{"compound": "Cu at the Σ3 (111)[1-10] symmetric tilt grain boundary in fcc Rh", "system": "one solute atom per 0.75 nm²", "method": "DFT (PBEsol)", "remark": "the same calculation in r2SCAN missed its lab check", "segregation energy at the preferred site with respect to the substitutional position in bulk Rh (negative = exothermic) [eV]": -0.11}